Calculated properties

MoTa2VO8 (Cm), ε_biax = -0.5% in the (001) plane; DFT (r2SCAN); net moment 0.25 μB/atom
Y3ScCu4 (Im-3m); DFT (r2SCAN); density of states within about 0.2 eV of the Fermi level 0.601 states/eV per atom
Tb3Al (Pm-3m); rSCAN; net moment 4.94 μB/atom
ReMoO6 (Pmm2), -4.5% uniaxial strain along [010], other dimensions held; MACE-MPA-0 (machine-learned potential); energy relative to the unstrained cell 42.27 meV/atom; uniaxial stress, positive in tension -21.51 GPa
Mg2CuGeO4 (Cm); DFT-LDA; density of states within about 0.2 eV of the Fermi level 0.310 states/eV per atom
ordered Hg0.5Mg0.5S (P3m1); DFT (PBEsol); bulk modulus 59 GPa
ordered HfNCl0.5Br0.5 (Pmm2); PET-OMat-S+D3(BJ) (machine-learned potential); volume 20.0 Å³/atom
Cd2HgS2Se (P3m1), +1.6% biaxial strain in the (0001) plane; HSE06@PBE; calculated smallest direct gap 0.950 eV
perovskite KMgF3 (Pm-3m); PBE+D3(BJ); energy of formation -3.37 eV/atom
InS, isolated sheet, +1.5% uniaxial strain along the shortest lattice vector; DFT (PBEsol); ionization energy 6.36 eV
K2PdBr3Cl (Amm2); SevenNet-l3i5 (machine-learned potential); energy of formation -1.31 eV/atom
Hg2SSe (P4/nmm); SevenNet-l3i5 (machine-learned potential); elastic constant C44 18.33 GPa
SnGe2SiO8 (Cmm2); rigid-ion Morse (force field) (remark: without LO-TO splitting); top optical phonon 965 cm-1
hexagonal La2O3 (P-3m1), ε_biax = -3% in the (0001) plane; GW (G0W0 from PBE) (remark: doubtful: the step to a band edge, which was taken from another method's bands, may not hold here); calculated smallest direct gap 5.347 eV; vs experiment: La2O3 (C-form, Ia-3): optical gap = 5.6 eV (film, onset of strong absorption, UV absorption edge)
Ga4Al2P5Sb (Cm), ε_biax = -1.6% in the (010) plane; vdW-DF-C09; hole mass (harmonic mean over directions) 0.207 m_e
frankdicksonite (BaF2), -3% equibiaxial strain in (110), other strain components zero; PW91; lowest optical phonon at the zone centre (negative if imaginary) 194.1 cm⁻¹
ilmenite-type NaNbO3 (R-3); HSEsol; calculated band gap 5.58 eV; vs experiment: NaNbO3 (Pbcm): band gap = 3.48 eV
CdGa2S2Se2 (C2); DFT (PBEsol); mean distance from the Cd site to its 4 nearest neighbours 2.582 Å
KLiSnN2 (P-4m2); PBEsol+D3(BJ) (remark: without LO-TO splitting); top optical phonon 578 cm-1
ordered Na2AuSb0.5As0.5 (Amm2); PET-MAD-S 1.6 (machine-learned potential); bulk modulus 26 GPa
InGaS3 (R3c); DFT (r2SCAN); hole mass (harmonic mean over directions) 0.655 m_e
WTiSe2Te2 (P-6m2), +1.5% equibiaxial strain in (0001), other strain components zero; rev-vdW-DF2; energy relative to the unstrained cell 4.955 meV/atom; mean in-plane stress, positive in tension 2.273 GPa
CaTaO3 (Pm-3m); DFT (PBEsol); bulk modulus 203 GPa
PtPd3Si4 (Pm), +3.6% equibiaxial strain in (010), other strain components zero; DFT (PBE); density of states within about 0.2 eV of the Fermi level 0.299 states/eV per atom; energy relative to the unstrained cell 37.67 meV/atom; mean in-plane stress, positive in tension 10.01 GPa